Computed values

Crystal	Space group	Case	Theory	Remark	Result
Si	-	C–Sb defect pair (C_Si–Sb_Si), net spin 1 μB at charge 0 and 0 μB at charge -1	HISS	such values missed their lab check	Franck–Condon relaxation energy in charge state 0 after a vertical transition from charge state -1 0.21 eV; SHR in charge state 0, from the geometry of charge state -1 7.3; effective vibrational energy ħΩ of the charge 0 state along the 0/-1 configuration coordinate 29 meV; Franck–Condon relaxation energy in charge state -1 after a vertical transition from charge state 0 0.19 eV; SHR in charge state -1, from the geometry of charge state 0 6.3; effective vibrational energy ħΩ of the charge -1 state along the 0/-1 configuration coordinate 30 meV
ordered Hf0.5Zr0.5O2	Pc	La–vacancy defect pair (La_Zr–V_O), on the O site with 1 Hf + 2 Zr neighbours at a mean 2.11 Å, net spin 1 μB at charge -2 and 0 μB at charge -3	DD-r2SCAN	one charge is never the lowest (negative U); such values missed their lab check	Franck–Condon relaxation energy in charge state -2 after a vertical transition from charge state -3 0.83 eV; SHR in charge state -2, from the geometry of charge state -3 26; effective vibrational energy ħΩ of the charge -2 state along the -2/-3 configuration coordinate 24 meV; Franck–Condon relaxation energy in charge state -3 after a vertical transition from charge state -2 0.75 eV; SHR in charge state -3, from the geometry of charge state -2 22; effective vibrational energy ħΩ of the charge -3 state along the -2/-3 configuration coordinate 24 meV
beta-Ga2O3	C2/m	Ti on Ga's site next to a vacancy of O, on the Ga site with 6 O neighbours at a mean 2.00 Å and the O site with 4 Ga neighbours at a mean 2.01 Å, net spin 1 μB at charge +2 and 0 μB at charge +1, in a metastable form at charge +1	DFT-r2SCAN	one charge is never the lowest (negative U); it has rearranged away from the named sites; the pair isn't bound at some charges; such values missed their lab check	Franck–Condon relaxation energy in charge state +2 after a vertical transition from charge state +1 0.68 eV
4H-SiC	-	Mg–P defect pair (Mg_Si–P_C), on the quasi-cubic site of C and the quasi-cubic site of Si, net spin 3 μB at charge +2 and 2 μB at charge +1	HISS	the spin is unsure; such values missed their lab check	Franck–Condon relaxation energy in charge state +2 after a vertical transition from charge state +1 0.45 eV; SHR in charge state +2, from the geometry of charge state +1 7.1; effective vibrational energy ħΩ of the charge +2 state along the +2/+1 configuration coordinate 57 meV; Franck–Condon relaxation energy in charge state +1 after a vertical transition from charge state +2 0.49 eV; SHR in charge state +1, from the geometry of charge state +2 7.3; effective vibrational energy ħΩ of the charge +1 state along the +2/+1 configuration coordinate 60 meV